First-principles data

## Mn3Pd in Imm2, No. 44
DFT (PBEsol) results
ΔH_f: 0.1 eV per atom

## Cr4WC4N in R-3m
DFT (r2SCAN) results
ΔH_f: -0.1 eV per atom

## CuOF in Pna21
rVV10 results
remark: doubtful
ΔH_f: -0.9 eV per atom

## CsUF6 in R-3, No. 148
HISS results
magnetic moment: 0.1 μ_B/atom